First-principles data

r2SCAN molecular dynamics gives the recoil ejection of F from the surface of monoclinic HfO$_{2}$(001) after fluorination, with 7.6 bridging F per nm² (single trajectory, 13.85 eV given to the F on top of the slab (2 F-Hf bonds to the surface), directed 50° off the outward normal along a random unobstructed azimuth, 1.06 nm² lateral cell, 0 K) a ΔE$_{pot}$ at 6.95 fs of 1.47 eV, a ΔE$_{pot}$ at 14.51 fs of 3.63 eV, a ΔE$_{pot}$ at 22.83 fs of 4.87 eV, a ΔE$_{pot}$ at 32.76 fs of 5.69 eV, a ΔE$_{pot}$ at 43.23 fs of 6.37 eV and a ΔE$_{pot}$ at 54.14 fs of 6.84 eV.
PBEsol gives the band of the rock of CH3 bonded to N (the 3rd highest in wavenumber of 3 such; one mode per cell) at the reacting site after the step SiMe3(NMe2) → SiMe3* + NMe2* on bare GaN(10-10) (1.0 nm² cell) (remark: the product may have lower forms) a harmonic vibrational frequency of 1023 1/cm.
HSE06 gives Al replacing Ga near the interface of an amorphous Al$_{2}$O$_{3}$ layer on amorphous InGa$_{3}$Zn$_{2}$O$_{8}$ (distance to interface 1 = 1.1 Å, in a-InGa$_{3}$Zn$_{2}$O$_{8}$, O coordination number 4) (remark: one site in one model) a net spin magnetic moment in charge state 0 of 0.00 Bohr magnetons, a length of the shortest bond formed by the Al atom, with O, charge state 0 of 1.788 angstrom and an IAO partial charge on Al (charge state 0) of 1.30 e.
r2SCAN predicts that interstitial Cl in amorphous In-Ga-Zn-O with an In:Ga:Zn atomic ratio of 1:2:1 (charge -1, as a chloride ion, with Cl bonded to Ga at 2.39 Å, Zn at 2.43 Å) (remark: a learned potential made the glass) has a harmonic wavenumber of the highest localised defect vibration (host immobilised) of 264 1/cm and a net atomic charge of that Cl from Bader analysis of -0.67 e.
LDA on r2SCAN+rVV10 geometries gives a short-circuited W(110)/Hf$_{0.5}$Zr$_{0.5}$O$_{2}$(001)/W(110) capacitor with a polar Pca2_1 film (8 cation monolayers, chemically ordered alloy, epitaxially strained bcc W, ideal abrupt monodomain, nonpolar reference cubic fluorite, Mo substituted for the electrode metal in the plane next to the film at the top interface, P pointing into the top interface) (remark: the same calculation in HSE06 missed its lab check) an electron injection barrier at the electrode from which the polarization points away of 1.22 eV, an electron barrier height for polarization directed toward the interface of 1.31 eV, a hole barrier height for polarization directed away from the interface of 2.78 eV and a p-type Schottky barrier with polarisation pointing towards the interface of 2.69 eV.
r2SCAN+rVV10 predicts that the reaction O-H* + SbI3 → O-SbI2* + HI (first ligand exchange) on α-cristobalite SiO2(101) with 4.9 single silanols per nm² (1.63 nm² cell) has a zero-point vibrational energy (ZPVE) correction to the barrier height, measured from the adsorbed state of -0.13 eV, a difference in zero-point energy between the transition state and the separated reactants of -0.13 eV, a ZPE correction to the adsorption energy of the unreacted adsorbed state of 0.00 eV and a ZPE contribution to the overall reaction energy, with reactants and products both at infinite separation of -0.15 eV.
PBEsol + non-self-consistent spin-orbit coupling on rescaled r2SCAN geometries predicts that a freestanding 1.5 nm thick membrane with (100) surface orientation, made of cubic AlNb$_{3}$ (space group Pm$\bar{3}$n) (11-atomic-layer slab, Al/Nb termination on both surfaces, T = 300 K, transport along the higher-conductivity in-plane <100> direction) (remark: not checked against measurements; functionals differ widely on its moments) has a ballistic-limit G/W (chemical potential shift Δμ = -0.2 eV) of 7.98 G₀/nm, a ballistic-limit G/W (chemical potential shift Δμ = -0.1 eV) of 7.47 G₀/nm, a ballistic-limit G/W (chemical potential shift Δμ = +0.1 eV) of 6.73 G₀/nm and a ballistic-limit G/W (chemical potential shift Δμ = +0.2 eV) of 6.64 G₀/nm.
harmonic transition-state theory on optB88-vdW//rev-vdW-DF2 gives *CHCCCHO + *O → *CHCCCO + *OH on Ir(100) (remark: the same calculation in rev-vdW-DF2 missed its lab check on barriers) a log10 of the forward rate constant in s⁻¹ at 200 °C, per site at unit coverages of 3.3, a log10 of the forward rate constant in s⁻¹ at 300 °C, per site at unit coverages of 5.1, a log10 of the forward rate constant in s⁻¹ at 400 °C, per site at unit coverages of 6.5 and a log10 of the reverse rate constant in s⁻¹ at 300 °C, per site at unit coverages of 2.7.
BEEF-vdW on rev-vdW-DF2 geometries gives an ordered monolayer of the alcohol C18H38O (R-OH → RO* + ½ H2, R = octadecyl) on clean Al(111) single-crystal surface (grafting density 4.15 molecules/nm², 2 per simulation cell) (remark: not checked against measurements; a thicker slab binds a little more weakly) a ΔE$_{rxn}$ per molecule (vs uncoated surface + gas, negative if favourable) of -2.27 eV.
r2SCAN+rVV10//rev-vdW-DF2 predicts that the reaction Ru(C6H6)(chd)* + O* → Ru(chd)* + cyclo[CH(O)CHCHCHCHCH]* on Ru(0001) precovered with 5.0 O per nm² (1.59 nm² cell, chd: 1,3-cyclohexadiene) (remark: the same calculation in rev-vdW-DF2 missed its lab check on clean surfaces' barriers; the clean surface's value is doubtful; only an estimate, as no saddle converged; the clean surface's cell may differ in width) has a transition-state destabilisation relative to the clean surface, both energies referenced to the gas (positive = less stable) of 0.65 eV.
RPBE gives an ordered alloy with Sn on 1 of 16 W sites in W (space group Im-3m) (neutral W15Sn cell of symmetry Pm-3m, in tension along [100], other stresses relaxed) a true tensile stress at 1% strain of 3.15 GPa, a true tensile stress at 2.5% strain of 7.46 GPa, a true tensile stress at 5% strain of 13.3 GPa, a true tensile stress at 7.5% strain of 17.6 GPa, a true tensile stress at 10% strain of 19.7 GPa and a true tensile stress at 12.5% strain of 20.6 GPa.
r2SCAN ΔSCF on r2SCAN+rVV10 geometries gives a C atom (bonded to 3 H and C; one of 2 alike) of intact adsorbed ZnEt2 on structurally distorted (100)-oriented cubic TaN with a bare surface (adsorbed at an areal density of 0.65/nm²) (remark: its lab check passed, but had no case like this; the thin slab distorts; the surface is metastable, as it has a lower form; the slab is probably too thin, so it may be 0.4 eV off) an E$_{B}$(C 1s) (E$_{F}$ = 0, calibrated to one experimental line) of 285.57 eV.
r2SCAN+rVV10 on rescaled rev-vdW-DF2 geometries predicts that Sn in place of one Ru atom 4.2 Å below the Al/Ru-terminated RuAl(110) surface (remark: the same calculation in rev-vdW-DF2 missed its lab check on pure metals; the slab may have a lower magnetic state) has a Sn-for-Ru substitution energy vs. α-Sn(s) and Ru(s) of 1.28 eV.
HSE06 predicts that As on C's site next to a vacancy of C in C (space group Fd-3m) (net spin 1 μB at charge 0 and 0 μB at charge -1) has an E(-/0) - E$_{VBM}$ of 1.34 eV and an E$_{CBM}$ - E(-/0) of 3.95 eV.
harmonic transition-state theory on rev-vdW-DF2 gives *CH$_{2}$CH + *O → *C$_{2}$H$_{2}$ + *OH on Rh(100) (remark: this method missed its lab check on barriers; a lower path, on which other bonds change too, may exist) a log10 of the forward rate constant in s⁻¹ at 200 °C, per site at unit coverages of 1.0, a log10 of the forward rate constant in s⁻¹ at 300 °C, per site at unit coverages of 3.1, a log10 of the forward rate constant in s⁻¹ at 400 °C, per site at unit coverages of 4.6 and a log10 of the reverse rate constant in s⁻¹ at 300 °C, per site at unit coverages of -1.8.
rev-vdW-DF2//r2SCAN+rVV10 predicts that a neutral Al atom on Si's site in otherwise bare Si(001)-2×1 surface with a full top layer of Ge atoms (surface cell area 2.36 nm²) (remark: r2SCAN+rVV10 missed its lab check; may include the trapping of the dopant's carrier) has a segregation energy from the ninth to the second atomic layer, negative if favourable of -0.44 eV, a segregation energy from layer 9 to layer 3 (between dimer rows), negative if favorable of -0.32 eV, a segregation energy from the ninth to the third atomic layer (under a dimer row), negative if favourable of -0.44 eV, an energy of the atom in the fourth layer between the dimer rows relative to the ninth layer of -0.23 eV, a layer-9-to-layer-4 segregation energy, beneath-dimer-row position, negative values favour segregation of -0.10 eV and a sixth-layer segregation energy, referenced to the ninth layer, negative if favourable of -0.05 eV.
PBEsol on HSE06 geometries predicts that the W interstitial ($\mathrm{W_{i}}$) in sapphire (Al$_{2}$O$_{3}$) (charge +2, spin 1, about S6 symmetry, nucleus: W with 6 O at 2.08 Å and 2 Al at 2.31 Å, part of the defect and with the most spin) (remark: transition-metal guests' couplings missed their lab check; much of the isotropic part may be the PAW potential's error; the PAW potential made test molecules' isotropic parts too large; the orbital term is left out, and may be large; the isotropic part lacks core polarization) has a ¹⁸³W isotropic hyperfine coupling constant of -137 MHz.
RPBE//r2SCAN+rVV10 gives the reaction HfCp(NMe2)3 → Hf(C5H5)(NMe2)2* + NMe2* (dissociative adsorption) on bare Si(100)-p(2×2), buckled-dimer reconstruction (surface cell area 1.18 nm²) (remark: r2SCAN+rVV10 missed its lab check on barriers; a barrierless path may exist; a higher saddle may lie on the way; a lower path may exist; the saddle covers only a later part of the step; the saddle covers only part of the step) a backward reaction barrier of 0.68 eV.
rev-vdW-DF2 gives parallel bilayer GaSe with AbbA BccB stacking (ε$_{xx}$ = ε$_{yy}$ = -4%, atomic planes listed from the bottom, A/B/C for anions and a/b/c for cations) (remark: not checked against measurements; sensitive to the choice of valence shells) an interlayer spacing d (between the facing atomic planes) of 3.290 angstrom.
r2SCAN+rVV10 predicts that the band of the antisymmetric Cu-N stretch of N bonded to two C and two Cu (mixed with the skeletal bend at N bonded to two C and two Cu; one mode per cell) at the reacting site after the step SiMe3(NMe2) → SiMe3* + NMe2* on uncovered (110) face of copper (1.1 nm² supercell) (remark: such values missed their lab check in r2SCAN+rVV10; the product may have lower forms) has a harmonic vibrational frequency of 384 1/cm and a harmonic band position after H → D exchange of 353 1/cm.
HSE06 predicts that the vacancy-Al pair ($\mathrm{V_{O}}$–$\mathrm{Al_{Ga}}$) in beta-Ga$_{2}$O$_{3}$ (space group C2/m) (O site with 3 Ga neighbours at a mean 1.91 Å and Ga site with 6 O neighbours at a mean 2.00 Å, magnetic moment 1 μ_B at q = +1 and 0 μ_B at q = 0, metastable configuration at q = 0) (remark: one charge is never the lowest (negative U); the pair isn't bound at some charges) has a configuration-coordinate difference ΔQ between the q = +1 and q = 0 equilibrium geometries of 5.57 amu^½ Å and a maximum atomic displacement between charge states +1 and 0 of 0.57 angstrom.
r2SCAN+rVV10 on r2SCAN geometries gives one impact of a neutral 5 eV O atom on bare TiN(100) surface (at normal incidence, lateral offsets 1.08 Å from N at the top and 1.12 Å from Ti 0.2 Å down from the top, surface at 0 K, at F$_{max}$ on the projectile) (remark: not checked against measurements; one trajectory, not a mean) a potential energy change ΔE$_{pot}$ from the resting slab and far-off projectile of 1.63 eV.
HSE06 predicts that Mg on Zn's site next to W on In's site in InGaZnO4 (space group P2/m) (Ga and Zn ordered in rows, charge +1, spin 1, on the In site with 6 O at a mean 2.19 Å, about C1 symmetry, nucleus: W with 6 O at 2.02 to 2.12 Å, part of the defect and with the most spin) (remark: transition-metal guests' couplings missed their lab check; sensitive to the k-mesh; much of the isotropic part may be the PAW potential's error; the PAW potential made test molecules' isotropic parts too large; rough, as it's sensitive to the k-mesh; the orbital term is left out, and may be large; the isotropic part lacks core polarization; in a test radical the isotropic part was over 25% off the all-electron value) has a ¹⁸³W hyperfine tensor principal value of smallest magnitude of -78.3 MHz, a ¹⁸³W A-tensor principal component with the second-largest absolute value of -126 MHz and a largest-magnitude principal value of the ¹⁸³W hyperfine tensor of -131 MHz.
ωB97M-V//ωB97X-D3(BJ) predicts that the gas-phase dissociative ionization e⁻ + MnCp(CO)2(PH3) → MnCp(CO)2 + PH3⁺ + 2 e⁻ (remark: not checked against measurements; the double hybrid and the other functionals disagree; a ground state's spin is unsure) has a thermochemical threshold at 0 K of 11.20 eV.